Computed values

Crystal, Space group, System, Theory, Volume [Å³/atom]
N, "P21, #4", under 4 GPa pressure, r2SCAN+D3(BJ), 14.2
Mg2LaNi9, "R-3m, #166", -, PBEsol, 13.2